Calculated properties

Compound; Symmetry; Case; Method; Remark; Bulk modulus B [GPa]
LaFeGa5; P4/mmm; -; PET-OMat-S (machine-learned potential); not the ground state; 73
HgInPS; R3m; -; PET-OMat-S (machine-learned potential); -; 52
PuIn2; Fd-3m; -; DFT (LDA); -; 72
RnF3; P21/c; -; rVV10; -; 19
Hg2RhAl3; R-3m; at 10 GPa; PET-OMat-S (machine-learned potential); -; 137
Hf4AuCdC2; P-6m2; -; MACE-MPA-0 (machine-learned potential); -; 121
Fr3HCl2; P-3m1; -; PET-MAD-S 1.6+D3(BJ) (machine-learned potential); -; 14
BaLa5S8; I-4; -; DFT-PBEsol; -; 77
KZrTe2; R3m; -; DFT-r2SCAN; -; 37
TaNb2WCo8; P3m1; -; MACE-MPA-0 (machine-learned potential); -; 224
B5PAs2Sb2; I-4m2; -; PET-OMAD-S+D3(BJ) (machine-learned potential); -; 131
RbTmSe2; R-3m; -; SevenNet-l3i5 (machine-learned potential); -; 35
CuSnSb2; I-42d; -; DFT-r2SCAN; -; 54
Fe3PtPd2Ni2; Amm2; -; PET-OMat-S (machine-learned potential); -; 158
Cd3S2Se; R3m; -; PET-OMat-S (machine-learned potential); -; 50
Ta2Mo5; C2/m; -; PET-OMAD-S (machine-learned potential); -; 238